Calculated properties

- Ti2Ni2SnSb [I-42d]: r²SCAN modulus of rigidity (G) 74.1 GPa, modulus of elasticity in tension 189 GPa, ν 0.27, ρ_calc 7.32 g/cm3, inverse volume compressibility 138 GPa, universal anisotropy 0.00
- francium radium niobium oxide FrRa2Nb3O10 [P4/mmm, no. 123]: HSE06 calculated minimum direct energy gap 3.20 eV, calculated band gap with SOC 2.74 eV, calculated minimum direct band gap with spin-orbit coupling 2.98 eV
- La-Yb-Zn compound LaYbZn2 [Fm-3m, no. 225]: r²SCAN La–Zn nearest-neighbor distance 3.18 Å, Yb–Zn nearest-neighbor distance 3.18 Å
- Cu(SO2)2(PF6)2 [Fdd2]: r²SCAN cell volume per atom 13.4 A^3/atom
- Zr-Al-Sn compound Zr12AlSn3 [P4/mmm, no. 123]: r²SCAN ε″ (interband, 0.5 eV) 84, ε″ (interband, 0.75 eV) 60, ε″ (interband, 1 eV) 44, ε″ (interband, 1.25 eV) 36, ε″ (interband, 1.5 eV) 30, ε″ (interband, 2 eV) 16
- Zr-Mo compound ZrMo [P4/nmm, no. 129]: r²SCAN Drude plasma frequency 5.23 eV, RMS Fermi velocity 4.76 ×10⁵ m/s, figure of merit ρ_0λ 9.09 ×10⁻¹⁶ Ω m², smallest principal plasma frequency 4.36 eV, maximum plasma energy ħω_p 5.62 eV, resistivity–mean free path product along the best axis 7.77 ×10⁻¹⁶ Ω m²
- barium gallium aluminum germanide Ba3GaAlGe2 [Imm2, no. 44]: r²SCAN formation energy -0.64 eV/atom
- C10H10N4O3 [C2]: r2SCAN+rVV10 avg. Bader charge (C) 0.47 e, avg. Bader charge (H) 0.24 e, avg. Bader charge (O) -1.23 e, avg. Bader charge (N) -0.85 e